DFT results

rev-vdW-DF2//r2SCAN+rVV10 predicts that the reaction [C4H3S]* + HfCp(NMe2)3 → NMe2* + [C4H3S]Hf(C5H5)(NMe2)2* (HfCp(NMe2)3 = (cyclopentadienyl)tris(dimethylamido)hafnium) at a full inhibitor layer of thiophene (bound by thiophene → C4H3S* + ½ H2; 4.7 per nm²), less one molecule per cell, on bare Cu(111) surface (A = 1.48 nm² per cell) (remark: not checked against measurements; from a constrained structure, not a true saddle) has a saddle-point energy relative to the isolated reactants of 2.00 eV and an activation energy from the adsorbed state of 2.62 eV. rev-vdW-DF2//r2SCAN+rVV10 gives the reaction Cu(hfac)2 → C10HCuF12O4* + H* (by C-H scission; Cu(hfac)2 = bis(hexafluoroacetylacetonato)copper) on bare Ru(0001) (1.57 nm² cell) (remark: r2SCAN+rVV10 missed its lab check on barriers) a saddle-point energy relative to the isolated reactants of -3.24 eV. ωB97M-V//r2SCAN+rVV10 predicts that the reaction [C6H5N]H* + Hf(NMe2)4 → [C6H5N]Hf(NMe2)3* + HNMe2 (Hf(NMe2)4 = tetrakis(dimethylamido)hafnium) at a full inhibitor layer of aniline (bound by aniline + OH* → C6H6N* + H2O; 4.6 per nm²), less one molecule per cell, on surface-hydroxylated (-111)-oriented monoclinic HfO2 carrying 2.3 terminally bound and 2.3 bridged OH per nm² (A = 1.31 nm² per cell) (remark: not checked against measurements; from a constrained structure, not a true saddle) has a saddle-point energy relative to the isolated reactants of 3.09 eV and an activation energy from the adsorbed state of 3.96 eV. optB88-vdW//r2SCAN+rVV10 predicts that the reaction [C2H5O]* + MoF6 → F* + [C2H5O]MoF5 at a full inhibitor layer of ethanol (bound by EtOH → C2H5O* + ½ H2; 6.7 per nm²) on clean (100)-oriented TiN surface (A = 1.78 nm² per cell) (remark: not checked against measurements; from a constrained structure, not a true saddle; the top may be a constrained point on the way into the layer) has a saddle-point energy relative to the isolated reactants of -0.09 eV. optB88-vdW//r2SCAN+rVV10 predicts that the reaction [C6H6N]* + HfCl4 → Cl* + [C6H6N]HfCl3 at a full inhibitor layer of aniline (bound by aniline → C6H6N* + ½ H2; 3.5 per nm²) on 0.50 ML O/W(110) in the (2×1) phase (3-fold hollow sites) (A = 1.70 nm² per cell) (remark: not checked against measurements; from a constrained structure, not a true saddle; the top may be a constrained point on the way into the layer) has a saddle-point energy relative to the isolated reactants of 1.04 eV.